Computed values

[HSE06 on r2SCAN+rVV10 geometries] Cd-doped layered hexagonal ZnO (8.33% of cation sites, layers held flat), lattice-matched in plane to wurtzite (0001), biaxially strained by -1%, one SQS supercell (Zn44Cd4O48) (remark: this method missed its lab check): computed energy band gap (counting any defect levels) = 2.7 eV
[optB86b-vdW on r2SCAN geometries] cubic nickel disilicide (NiSi2) in Fm-3m, point defect La_Si, chemical-potential range limited by precipitation of the pure elements or by vacancies forming spontaneously, without other compounds as competing phases (remark: not checked against measurements): heat of solution of bulk lanthanum at the Ni-rich limit = 2.03 eV, heat of solution of bulk lanthanum at the Si-rich limit = 2.52 eV
[PBE0-D3(BJ)//ωB97X-D3(BJ)] gas-phase ion-pair formation e⁻ + Pt(CO)2(PMe3) → Pt(CO)2⁻ + PMe3⁺ + e⁻ (remark: not checked against measurements): thermochemical threshold E_th(0 K) = 8.05 eV
[LAK on r2SCAN geometries] amorphous indium zinc oxide with an atomic In:Zn ratio of 2:1, O atom (bonded to 3 In and 1 Zn at 1.99 to 2.23 Å), pristine structure from quench run 8 (remark: such values missed their lab check; a learned potential made the glass; the sign means little, as η is near 1): ¹⁷O quadrupolar coupling constant C_Q = -2.37 MHz
[rev-vdW-DF2] reaction Ir(C2H4)2(acac)* → Ir(C2H4)2* + acac* on Ir(111) precovered with 15.5 Zn per nm², 1.61 nm² cell, acac: acetylacetonate (remark: the barrier may be far too high, as the path may not begin at the reactant's lowest pose; the saddle is mainly another motion than the bond's breaking): breaking Ir-O bond distance at the TS = 2.26 Å, ν‡ (magnitude of the imaginary frequency, fixed slab) = 67 cm^-1, net Bader charge on the adsorbate in the activated complex = -0.98 e, ZPE correction to the forward barrier = -0.11 eV
[GGA-PBEsol] Al diffusion along the Σ5 (001) twist grain boundary in bcc Mo (remark: the same calculation in r2SCAN missed its lab check): sum of migration energy along [310] and any defect formation energy = 2.67 eV, sum of migration energy along [-130] and any defect formation energy = 2.67 eV, minimum activation energy over directions, referenced to bulk diffusion = -1.60 eV, segregation-corrected activation energy difference, Q_gb + E_seg − Q_bulk (easiest direction) = -1.81 eV
[r2SCAN + harmonic transition-state theory] HfN in Fm-3m, P migration by the interstitial mechanism, at rest P takes a site of N and pushes that atom out, under 1 bar each of PH3 and H2, as if the solution stayed dilute and no compound formed (remark: not checked against measurements; the small cell strains the interstitial, raising its energy; the small cell strains the saddle, raising its energy): base-10 logarithm of the permeability in atoms per meter per second at 100 °C = -103.1, base-10 logarithm of the permeability in atoms per meter per second at 400 °C = -46.7, base-10 logarithm of the permeability in atoms per meter per second at 800 °C = -20.5
[HSE06 on r2SCAN geometries] a-InGaZnO (In:Ga:Zn = 2:3:1), metal with a share of the trapped electrons at interstitial H (charge -1; with two electrons trapped on metals) (remark: such values missed their lab check; a learned potential made the glass; some sites may ionize in a larger cell; some sites aren't minima in HSE06; most sites include a lasting rearrangement of the glass; most sites are probably less stable than at charge +1): ⁷¹Ga nuclear quadrupole coupling constant C_Q (mean absolute value, 20 sites with Ga in that position) = 23.8 MHz, lowest absolute value of e²qQ/h (C_Q) for ⁷¹Ga among 20 such sites occupied by gallium = 10.5 MHz, largest absolute ⁷¹Ga NQCC (C_Q) across 20 sites where that atom is Ga = 39.2 MHz, 1σ scatter in the magnitude of C_Q(⁷¹Ga) over 20 sites occupied by Ga = 7.4 MHz